Computed values

Rb₃Y(BO₃)₂ [P3̄m1] was studied in r²SCAN shifted to the HSE06 gap, where its refractive index at 589 nm (E ⊥ c) equals 1.68 and its refractive index n in the crystallographic c direction at λ = 589 nm equals 1.63. ZnInGaTe3S [P1] was studied in r²SCAN+rVV10 shifted to the HSE06 gap, where its principal refractive index at 589 nm (56° from b) equals 3.15, its real part of the refractive index at 589 nm with the electric field 36° off the a axis equals 3.24 and its refractive index n for 589 nm light polarised at 49° to the c axis equals 3.47. PaTiI₆ (protactinium titanium iodide) [P3̄1m] was studied in r²SCAN+U+rVV10 shifted to the HSE06 gap, where its refractive index at 589 nm (E ⊥ c) equals 2.15 and its refractive index n in the crystallographic c direction at λ = 589 nm equals 2.78. Cs₂AgSrF₆ (cesium silver strontium fluoride) [I4/mmm] was studied in r²SCAN shifted to the HSE06 gap, where its refractive index at 589 nm (E ⊥ c) equals 1.59 and its refractive index n in the crystallographic c direction at λ = 589 nm equals 1.64. CsBiSnTe₃ (cesium bismuth tin telluride) [P2₁/m] was studied in r²SCAN shifted to the HSE06 gap + spin-orbit coupling, where its refractive index for 589 nm light polarised parallel to the b-axis equals 3.47, its real part of the refractive index at 589 nm with the electric field 19° off the a axis equals 3.76 and its refractive index n for 589 nm light polarised at 41° to the c axis equals 4.25. PdF₂ (palladium(II) fluoride) [Pbca] was studied in r²SCAN shifted to the HSE06 gap, where its refractive index along the a axis at 589 nm equals 2.26, its refractive index for 589 nm light polarised parallel to the b-axis equals 2.46 and its refractive index n in the crystallographic c direction at λ = 589 nm equals 2.01. Sr₄LaMn₅O₁₃ (strontium lanthanum manganese oxide) [Pm] was studied in r²SCAN+U shifted to the HSE06 gap, where its refractive index for 589 nm light polarised parallel to the b-axis equals 2.27, its refractive index n for 589 nm light polarised at 26° to the c axis equals 2.33 and its real part of the refractive index at 589 nm with the electric field 25° off the a axis equals 2.41. BiScUO₆ (bismuth scandium uranium oxide) [P3̄1c] was studied in r²SCAN shifted to the HSE06 gap, where its refractive index at 589 nm (E ⊥ c) equals 2.34 and its refractive index n in the crystallographic c direction at λ = 589 nm equals 2.24. Na₂AgBr₃ (sodium silver bromide) [Immm] was studied in r²SCAN+rVV10 shifted to the HSE06 gap, where its refractive index along the a axis at 589 nm equals 1.88, its refractive index for 589 nm light polarised parallel to the b-axis equals 1.91 and its refractive index n in the crystallographic c direction at λ = 589 nm equals 1.87. Sr₂ScMoO₆ (strontium scandium molybdenum oxide) [C2/m] was studied in r²SCAN+U shifted to the HSE06 gap, where its real part of the refractive index at 589 nm with the electric field 31° off the a axis equals 2.28, its principal refractive index at 589 nm (28° from b) equals 2.30 and its refractive index n for 589 nm light polarised at 49° to the c axis equals 2.35. C₇H₁₂N₆ [P1̄] was studied in r²SCAN+rVV10 shifted to the HSE06 gap, where its principal refractive index at 589 nm (32° from b) equals 1.60, its real part of the refractive index at 589 nm with the electric field 31° off the a axis equals 1.89 and its refractive index n for 589 nm light polarised at 22° to the c axis equals 2.20. AlHBr4 [C2/c] was studied in r²SCAN+rVV10 shifted to the HSE06 gap, where its refractive index for 589 nm light polarised parallel to the b-axis equals 1.79, its refractive index n for 589 nm light polarised at 27° to the c axis equals 1.81 and its real part of the refractive index at 589 nm with the electric field 31° off the a axis equals 2.01. Within r²SCAN+U shifted to the HSE06 gap, Na₃CoF₆ (sodium hexafluorocobaltate(III)) [P2₁/c] is found to have a refractive index along the a axis at 589 nm of 1.46, a refractive index for 589 nm light polarised parallel to the b-axis of 1.47 and an index of refraction at 589 nm for light polarized perpendicular to the ab-plane of 1.47. Within r²SCAN shifted to the HSE06 gap, SmSF [P4/nmm] is found to have a refractive index at 589 nm (E ⊥ c) of 2.50 and a refractive index n in the crystallographic c direction at λ = 589 nm of 2.27. NaAuF₄ (sodium tetrafluoroaurate) [I4/mcm] was studied in r²SCAN shifted to the HSE06 gap, where its refractive index at 589 nm (E ⊥ c) equals 1.61 and its refractive index n in the crystallographic c direction at λ = 589 nm equals 1.73. Within r²SCAN+rVV10 shifted to the HSE06 gap, CsSbS₂ [P2₁/c] is found to have a real part of the refractive index at 589 nm with the electric field 18° off the a axis of 2.34, a refractive index for 589 nm light polarised parallel to the b-axis of 2.60 and a refractive index n for 589 nm light polarised at 30° to the c axis of 2.81.